Calculated properties

iridium dioxide (space group No. 136), Be_i migration by r2SCAN meta-GGA → net atomic charge of Be from Bader analysis, lowest-energy state 1.75 e, Be magnetic moment in the lowest-energy configuration 0 μ_B, defect-induced volume change upon relaxation, lowest-energy state 7.0 Å³, minimum Be-O distance in the ground state 1.64 Å
clean Ru(0001) surface, band of the C-H stretch of CH bonded to two C and two Ru (2 modes per cell) at the reacting site after the step RuCp2 → C10H9Ru* + H* (RuCp2 dissociates at a C-H bond of a ring), 1.0 nm² per periodic cell by rev-vdW-DF2 (remark: such values missed their lab check in r2SCAN+rVV10; the product may have lower forms) → harmonic band position averaged over modes with intensities as weights 3048 cm-1
amorphous SiO2 between TaN(001) electrodes with 4.0 more O per nm², added N atom (bonded to 1 Si at 1.69 Å and 1 Ta at 1.78 Å with an angle of 129°; 2.0 Å into the amorphous SiO2 from the electrode's outer plane) at interstitial N (2.0 Å into the amorphous SiO2 from the electrode's outer plane) in a stack by PBEsol ΔSCF on r²SCAN geometries (remark: atoms' shifts narrowly missed their lab check; one small model of the interface; atoms move off their sites) → N 1s core-electron binding energy (CEBE) from the Fermi level, with one-line calibration to experiment 396.20 eV, ΔE_B(N 1s) relative to the electrode-interior average without the defect -2.12 eV, initial-state contribution to the N 1s core-level shift relative to the mean line position inside the electrode without the defect -2.58 eV, screening term of ΔBE(N 1s) vs. avg. BE inside the electrode without the defect 0.46 eV
the reaction SiH2SiH2* → 2 SiH2* on Sc/Si-terminated ScSi(010) (axes c < a < b) by rev-vdW-DF2 (remark: not checked against measurements) → reaction energy with each species adsorbed separately 0.05 eV
zincblende zinc sulphide, platinum replacing zinc (PtZn) by DD-RSH-CAM (remark: a charge may not be stable) → maximum stable charge state 2 e, lowest stable defect charge state -2 e
rutile TiO2 (space group P42/mnm), Mn on Ti's site, net spin 4 μB at charge -1 and 5 μB at charge -2 by HISS (remark: depends on the cell's size; the host also self-traps holes; such barriers missed their lab check, and real ones can be far lower) → activation barrier for capture of a hole at charge -2, Marcus model 0.27 eV
molybdenum phosphide (space group No. 187), lithium impurity atoms dissolved, element-rich limits at μ_i = μ_i(pure element) or where a vacancy formation energy reaches zero, other compounds neglected by r2SCAN meta-GGA (remark: not checked against measurements) → Mo-rich equilibrium activation enthalpy of interstitial diffusion, with its most stable site as the zero of energy 3.00 eV, P-rich equilibrium activation enthalpy of interstitial diffusion, with its most stable site as the zero of energy 4.42 eV
Zn at the Σ9 symmetric tilt grain boundary with [1-10] tilt axis and (221) habit plane in fcc Rh, Rh substitutional site, 0.6 Å off the boundary plane, 1 solute/0.87 nm² by r2SCAN meta-GGA (remark: this method missed its lab check) → solute binding energy relative to a substitutional site in bulk Rh, negative if bound -0.03 eV
BCl3 on GaN(10-10) where each outermost Ga holds one NH2 and each outermost N holds one H, molecularly adsorbed at 1.01 per nm² by RPBE-D3//r²SCAN+rVV10 (remark: not checked against measurements) → binding energy to the surface (negative if bound) -1.82 eV
hydroxylated (-111) surface of monoclinic HfO2 with 2.3 terminal and 2.3 bridging OH groups per nm², C atom (in C9H17N2Zr; bonded to H, 2 C and Zr; one of 5 alike) of the adsorbed product of the step O-H* + ZrCp(NMe2)3 → O-Zr(C5H5)(NMe2)2* + HNMe2, surface concentration Γ = 0.76 nm⁻² by r²SCAN on r²SCAN+rVV10 geometries (remark: the product may have lower forms) → ground-state Bader charge of C -0.18 e, Bader atomic charge q(C) in the core-hole final state, hole charge counted -1.29 e, number of electrons gained by the adsorbate on core-hole formation from Bader analysis, which overestimates the charge transfer 0.19, full span of initial-state C 1s XPS shifts within the set of like atoms (highest − lowest) 0.11 eV
gaseous ZrCpMe2, name: (cyclopentadienyl)dimethylzirconium by G0W0@ωB97X-D3(BJ)//ωB97X-D3(BJ) (remark: not checked against measurements) → IE of occupied level 7, numbered from the top with degenerate levels merged 13.5 eV, IE of occupied level 8, numbered from the top with degenerate levels merged 14.0 eV, IE of occupied level 9, numbered from the top with degenerate levels merged 17.7 eV, IE of occupied level 10, numbered from the top with degenerate levels merged 18.2 eV, IE of occupied level 11, numbered from the top with degenerate levels merged 20.9 eV, IE of occupied level 12, numbered from the top with degenerate levels merged 22.7 eV
Sr4Ti3O10:Zr (Ruddlesden-Popper structure, 2 Zr in place of Ti per 2 f.u.), most stable configuration found, zero-stress relaxation, SG P21/c, axes a ≤ b as in the ideal Ruddlesden-Popper cell by r²SCAN+rVV10 (remark: this method missed its lab check; the Ruddlesden-Popper cell can't hold tilts that may lower it) → ω_soft (E ∥ a) 71 cm-1, soft-mode frequency ω_s in the b direction 71 cm-1, soft-mode frequency ω_s in the c direction 188 cm-1, relative weight of the soft mode in the phonon part of the permittivity (E ∥ a) 0.39, b-axis soft-mode contribution normalized to the b-axis ionic dielectric constant 0.39, fraction of the c-axis ionic permittivity due to the soft mode 0.13